First-principles data

Formula  Symmetry  Functional  Reflectivity at 450 nm [%]  Reflectivity at 550 nm [%]  Reflectivity at 633 nm [%]  Reflectivity at 650 nm [%]
Al1 B4 Hf1  P6/mmm, hexagonal  r²SCAN  40  41  46  47
Au1 Ca1 Ga2 Ir1  P4/nmm, tetragonal  r²SCAN  63  62  64  65